Computed values

## (10-10)-oriented Y2MnGa3 surface in P6_3/mmc, No. 194, 4.8-Å-thick slab
r²SCAN results
magnetic moment per atom: 0.59 μB/atom

## (11-20)-oriented Ga3B2NP4 surface in R3m, No. 160, 3.4-Å-thick slab
r²SCAN results
E_surf: 0.56 J/m^2

## FeNi2 in I4/mmm, (110) surface, 3.5 Å film
GGA-PBEsol results
magnetic moment per atom: 1.42 μB/atom

## SrV2O6 in C2/c, (001) surface, 8.4 Å film
PBEsol+U results
remark: doubtful: it includes the strain energy of another functional's geometry
E_surf: 0.54 J/m^2

## Zr3TaTe8 in R-3m, No. 166, V_Zr[0] center, 24-atom simulation cell
MS-PBEl results
density of electronic states g(E) within roughly 0.4 eV on either side of the Fermi level: 0.496 states/eV per atom

## Mn5Si3-type Zr5Si3, Cr_Zr center (8-fold site), doped with 10% chromium
HSE results
density of electronic states g(E) within roughly 0.4 eV on either side of the Fermi level: 0.371 states/eV per atom

## SrSnO3 in P2_1/m, No. 11, Cu_i[0] center, 30-atom simulation cell
GGA-PBEsol results
calculated maximum gap around the Fermi energy: 0.625 eV
calculated energy gap between occupied and unoccupied states: 0.000 eV
experiment: undoped SrSnO3 (orthorhombic, Pnma): optical gap = 3.88 eV (powder, UV-Vis reflectance)

## CoCu in P4/nmm, No. 129
GGA-PBEsol results
calculated electronic band gap: 0.00 eV